PrOBr (space group P4/nmm)
functional: r2SCAN shifted to the HSE06 gap
remark: 4f levels left out
direct optical absorption onset E_onset at 1 μm⁻¹: 6.10 eV
computed absorption edge offset above Eg: 0.40 eV
direct optical absorption onset E_onset at 10 μm⁻¹: 6.22 eV
absorption coefficient at 589 nm from direct transitions: 0.00 per μm
ideal solar cell efficiency for a 0.5 μm thick absorber with direct absorption only: 0.0 %

Be2B24C (space group C222)
functional: r2SCAN shifted to the HSE06 gap
direct optical absorption onset E_onset at 1 μm⁻¹: 3.46 eV
computed absorption edge offset above Eg: 0.21 eV
direct optical absorption onset E_onset at 10 μm⁻¹: 4.10 eV
absorption coefficient at 589 nm from direct transitions: 0.00 per μm
ideal solar cell efficiency for a 0.5 μm thick absorber with direct absorption only: 1.6 %

α-Mg2P2O7 (space group P21/c)
functional: r2SCAN shifted to the HSE06 gap
direct optical absorption onset E_onset at 1 μm⁻¹: 7.99 eV
computed absorption edge offset above Eg: 0.71 eV
direct optical absorption onset E_onset at 10 μm⁻¹: 9.18 eV
absorption coefficient at 589 nm from direct transitions: 0.00 per μm
ideal solar cell efficiency for a 0.5 μm thick absorber with direct absorption only: 0.0 %

orthorhombic Bi4Ti3O12 (space group Aea2)
functional: r2SCAN shifted to the HSE06 gap with spin–orbit coupling
direct optical absorption onset E_onset at 1 μm⁻¹: 4.11 eV
computed absorption edge offset above Eg: 0.42 eV
direct optical absorption onset E_onset at 10 μm⁻¹: 4.38 eV
absorption coefficient at 589 nm from direct transitions: 0.00 per μm
ideal solar cell efficiency for a 0.5 μm thick absorber with direct absorption only: 0.0 %

Ba6Zn6HfS14 (space group I4/mcm)
functional: r2SCAN shifted to the HSE06 gap
direct optical absorption onset E_onset at 1 μm⁻¹: 3.13 eV
computed absorption edge offset above Eg: 0.12 eV
direct optical absorption onset E_onset at 10 μm⁻¹: 3.89 eV
absorption coefficient at 589 nm from direct transitions: 0.00 per μm
ideal solar cell efficiency for a 0.5 μm thick absorber with direct absorption only: 3.3 %

BaVF4 (space group Cmcm)
functional: r2SCAN+U shifted to the HSE06 gap
direct optical absorption onset E_onset at 1 μm⁻¹: 4.59 eV
computed absorption edge offset above Eg: 1.04 eV
direct optical absorption onset E_onset at 10 μm⁻¹: 9.14 eV
absorption coefficient at 589 nm from direct transitions: 0.00 per μm
ideal solar cell efficiency for a 0.5 μm thick absorber with direct absorption only: 0.0 %

K3Er2ScSe6 (space group C2/m)
functional: r2SCAN+rVV10 shifted to the HSE06 gap
remark: 4f levels left out
direct optical absorption onset E_onset at 1 μm⁻¹: 3.34 eV
computed absorption edge offset above Eg: 0.78 eV
direct optical absorption onset E_onset at 10 μm⁻¹: 3.47 eV
absorption coefficient at 589 nm from direct transitions: 0.00 per μm
ideal solar cell efficiency for a 0.5 μm thick absorber with direct absorption only: 1.6 %

FrK2PdF5 (space group P4/mbm)
functional: r2SCAN shifted to the HSE06 gap
direct optical absorption onset E_onset at 1 μm⁻¹: 5.22 eV
computed absorption edge offset above Eg: 0.61 eV
direct optical absorption onset E_onset at 10 μm⁻¹: 7.18 eV
absorption coefficient at 589 nm from direct transitions: 0.00 per μm
ideal solar cell efficiency for a 0.5 μm thick absorber with direct absorption only: 0.0 %

AgTiF5 (space group C2/c)
functional: r2SCAN shifted to the HSE06 gap
direct optical absorption onset E_onset at 1 μm⁻¹: 3.52 eV
computed absorption edge offset above Eg: 0.11 eV
direct optical absorption onset E_onset at 10 μm⁻¹: 3.63 eV
absorption coefficient at 589 nm from direct transitions: 0.00 per μm
ideal solar cell efficiency for a 0.5 μm thick absorber with direct absorption only: 1.2 %

Rb3K2IO6 (space group C2/m)
functional: r2SCAN shifted to the HSE06 gap
direct optical absorption onset E_onset at 1 μm⁻¹: 4.29 eV
computed absorption edge offset above Eg: 0.84 eV
direct optical absorption onset E_onset at 10 μm⁻¹: 5.12 eV
absorption coefficient at 589 nm from direct transitions: 0.00 per μm
ideal solar cell efficiency for a 0.5 μm thick absorber with direct absorption only: 0.0 %

ordered TlSr0.5Ca0.5Br3 (space group R3)
functional: r2SCAN+rVV10 shifted to the HSE06 gap
direct optical absorption onset E_onset at 1 μm⁻¹: 5.06 eV
computed absorption edge offset above Eg: 0.06 eV
direct optical absorption onset E_onset at 10 μm⁻¹: 5.12 eV
absorption coefficient at 589 nm from direct transitions: 0.00 per μm
ideal solar cell efficiency for a 0.5 μm thick absorber with direct absorption only: 0.0 %

C6H14F4HfN2O2 (space group C2/c)
functional: r2SCAN+rVV10 shifted to the HSE06 gap
direct optical absorption onset E_onset at 1 μm⁻¹: 6.17 eV
computed absorption edge offset above Eg: 0.00 eV
direct optical absorption onset E_onset at 10 μm⁻¹: 6.19 eV
absorption coefficient at 589 nm from direct transitions: 0.00 per μm
ideal solar cell efficiency for a 0.5 μm thick absorber with direct absorption only: 0.0 %

C5H7Cl3O (space group P21/c)
functional: r2SCAN+rVV10 shifted to the HSE06 gap
direct optical absorption onset E_onset at 1 μm⁻¹: 5.28 eV
computed absorption edge offset above Eg: 0.02 eV
direct optical absorption onset E_onset at 10 μm⁻¹: 6.98 eV
absorption coefficient at 589 nm from direct transitions: 0.00 per μm
ideal solar cell efficiency for a 0.5 μm thick absorber with direct absorption only: 0.0 %

AcBeBrF4 (space group C2/m)
functional: r2SCAN shifted to the HSE06 gap
direct optical absorption onset E_onset at 1 μm⁻¹: 5.89 eV
computed absorption edge offset above Eg: 0.60 eV
direct optical absorption onset E_onset at 10 μm⁻¹: 6.94 eV
absorption coefficient at 589 nm from direct transitions: 0.00 per μm
ideal solar cell efficiency for a 0.5 μm thick absorber with direct absorption only: 0.0 %

NaCaDyF6 (space group P3)
functional: r2SCAN shifted to the HSE06 gap
remark: 4f levels left out
direct optical absorption onset E_onset at 1 μm⁻¹: 9.96 eV
computed absorption edge offset above Eg: 0.04 eV
direct optical absorption onset E_onset at 10 μm⁻¹: 10.51 eV
absorption coefficient at 589 nm from direct transitions: 0.00 per μm
ideal solar cell efficiency for a 0.5 μm thick absorber with direct absorption only: 0.0 %

CsCaI2Br (space group P4/mmm)
functional: r2SCAN+rVV10 shifted to the HSE06 gap
direct optical absorption onset E_onset at 1 μm⁻¹: 5.24 eV
computed absorption edge offset above Eg: 0.33 eV
direct optical absorption onset E_onset at 10 μm⁻¹: 5.61 eV
absorption coefficient at 589 nm from direct transitions: 0.00 per μm
ideal solar cell efficiency for a 0.5 μm thick absorber with direct absorption only: 0.0 %

Ba3Sb2(PO4)4 (space group C2/c)
functional: r2SCAN shifted to the HSE06 gap
direct optical absorption onset E_onset at 1 μm⁻¹: 5.56 eV
computed absorption edge offset above Eg: 0.09 eV
direct optical absorption onset E_onset at 10 μm⁻¹: 5.76 eV
absorption coefficient at 589 nm from direct transitions: 0.00 per μm
ideal solar cell efficiency for a 0.5 μm thick absorber with direct absorption only: 0.0 %

Lu(OH)2Br (space group P21/m)
functional: r2SCAN+rVV10 shifted to the HSE06 gap
direct optical absorption onset E_onset at 1 μm⁻¹: 5.74 eV
computed absorption edge offset above Eg: 0.37 eV
direct optical absorption onset E_onset at 10 μm⁻¹: 6.18 eV
absorption coefficient at 589 nm from direct transitions: 0.00 per μm
ideal solar cell efficiency for a 0.5 μm thick absorber with direct absorption only: 0.0 %

SrCrF4 (space group I4/mcm)
functional: r2SCAN+U shifted to the HSE06 gap
direct optical absorption onset E_onset at 1 μm⁻¹: 5.52 eV
computed absorption edge offset above Eg: 1.18 eV
direct optical absorption onset E_onset at 10 μm⁻¹: 9.19 eV
absorption coefficient at 589 nm from direct transitions: 0.00 per μm
ideal solar cell efficiency for a 0.5 μm thick absorber with direct absorption only: 0.0 %

K3PrTb2O6 (space group C2/m)
functional: r2SCAN shifted to the HSE06 gap
remark: 4f levels left out
direct optical absorption onset E_onset at 1 μm⁻¹: 5.39 eV
computed absorption edge offset above Eg: 0.11 eV
direct optical absorption onset E_onset at 10 μm⁻¹: 5.59 eV
absorption coefficient at 589 nm from direct transitions: 0.00 per μm
ideal solar cell efficiency for a 0.5 μm thick absorber with direct absorption only: 0.0 %

Gd(OH)S (space group P21/m)
functional: r2SCAN shifted to the HSE06 gap
direct optical absorption onset E_onset at 1 μm⁻¹: 4.19 eV
computed absorption edge offset above Eg: 0.47 eV
direct optical absorption onset E_onset at 10 μm⁻¹: 4.32 eV
absorption coefficient at 589 nm from direct transitions: 0.00 per μm
ideal solar cell efficiency for a 0.5 μm thick absorber with direct absorption only: 0.0 %

grossite (CaAl4O7)
functional: r2SCAN shifted to the HSE06 gap
direct optical absorption onset E_onset at 1 μm⁻¹: 6.18 eV
computed absorption edge offset above Eg: 0.35 eV
direct optical absorption onset E_onset at 10 μm⁻¹: 7.59 eV
absorption coefficient at 589 nm from direct transitions: 0.00 per μm
ideal solar cell efficiency for a 0.5 μm thick absorber with direct absorption only: 0.0 %

KCuS (space group Pnma)
functional: r2SCAN+rVV10 shifted to the HSE06 gap
direct optical absorption onset E_onset at 1 μm⁻¹: 2.98 eV
computed absorption edge offset above Eg: 0.04 eV
direct optical absorption onset E_onset at 10 μm⁻¹: 3.14 eV
absorption coefficient at 589 nm from direct transitions: 0.00 per μm
ideal solar cell efficiency for a 0.5 μm thick absorber with direct absorption only: 4.8 %

Dy2HgO4 (space group C2/m)
functional: r2SCAN shifted to the HSE06 gap
remark: 4f levels left out
direct optical absorption onset E_onset at 1 μm⁻¹: 3.91 eV
computed absorption edge offset above Eg: 0.23 eV
direct optical absorption onset E_onset at 10 μm⁻¹: 4.52 eV
absorption coefficient at 589 nm from direct transitions: 0.00 per μm
ideal solar cell efficiency for a 0.5 μm thick absorber with direct absorption only: 0.1 %

BaCa2ZnS4 (space group Cmcm)
functional: r2SCAN shifted to the HSE06 gap
direct optical absorption onset E_onset at 1 μm⁻¹: 3.66 eV
computed absorption edge offset above Eg: 0.62 eV
direct optical absorption onset E_onset at 10 μm⁻¹: 4.52 eV
absorption coefficient at 589 nm from direct transitions: 0.00 per μm
ideal solar cell efficiency for a 0.5 μm thick absorber with direct absorption only: 0.8 %

RbTaSi3O9 (space group P-6c2)
functional: r2SCAN shifted to the HSE06 gap
direct optical absorption onset E_onset at 1 μm⁻¹: 6.04 eV
computed absorption edge offset above Eg: 0.01 eV
direct optical absorption onset E_onset at 10 μm⁻¹: 6.23 eV
absorption coefficient at 589 nm from direct transitions: 0.00 per μm
ideal solar cell efficiency for a 0.5 μm thick absorber with direct absorption only: 0.0 %

BiCuIO6 (space group C2/c)
functional: r2SCAN shifted to the HSE06 gap
direct optical absorption onset E_onset at 1 μm⁻¹: 3.18 eV
computed absorption edge offset above Eg: 0.23 eV
direct optical absorption onset E_onset at 10 μm⁻¹: 3.18 eV
absorption coefficient at 589 nm from direct transitions: 0.00 per μm
ideal solar cell efficiency for a 0.5 μm thick absorber with direct absorption only: 1.7 %

Sr2CoWO6 (space group P-1)
functional: r2SCAN+U shifted to the HSE06 gap
direct optical absorption onset E_onset at 1 μm⁻¹: 3.56 eV
computed absorption edge offset above Eg: 0.37 eV
direct optical absorption onset E_onset at 10 μm⁻¹: 4.00 eV
absorption coefficient at 589 nm from direct transitions: 0.00 per μm
ideal solar cell efficiency for a 0.5 μm thick absorber with direct absorption only: 0.9 %

CaPb(CO3)2 (space group R-3)
functional: r2SCAN shifted to the HSE06 gap
direct optical absorption onset E_onset at 1 μm⁻¹: 5.79 eV
computed absorption edge offset above Eg: 0.18 eV
direct optical absorption onset E_onset at 10 μm⁻¹: 5.85 eV
absorption coefficient at 589 nm from direct transitions: 0.00 per μm
ideal solar cell efficiency for a 0.5 μm thick absorber with direct absorption only: 0.0 %

ordered Ga0.5Al0.5BO3 (space group R-3)
functional: r2SCAN shifted to the HSE06 gap
direct optical absorption onset E_onset at 1 μm⁻¹: 7.07 eV
computed absorption edge offset above Eg: 0.01 eV
direct optical absorption onset E_onset at 10 μm⁻¹: 8.04 eV
absorption coefficient at 589 nm from direct transitions: 0.00 per μm
ideal solar cell efficiency for a 0.5 μm thick absorber with direct absorption only: 0.0 %

KSrNb2O6F (space group Immm)
functional: r2SCAN shifted to the HSE06 gap
direct optical absorption onset E_onset at 1 μm⁻¹: 4.21 eV
computed absorption edge offset above Eg: 0.81 eV
direct optical absorption onset E_onset at 10 μm⁻¹: 4.42 eV
absorption coefficient at 589 nm from direct transitions: 0.00 per μm
ideal solar cell efficiency for a 0.5 μm thick absorber with direct absorption only: 0.0 %

Bi2Hg3S2Cl8 (space group C2/m)
functional: r2SCAN+rVV10 shifted to the HSE06 gap
direct optical absorption onset E_onset at 1 μm⁻¹: 4.12 eV
computed absorption edge offset above Eg: 0.08 eV
direct optical absorption onset E_onset at 10 μm⁻¹: 4.48 eV
absorption coefficient at 589 nm from direct transitions: 0.00 per μm
ideal solar cell efficiency for a 0.5 μm thick absorber with direct absorption only: 0.0 %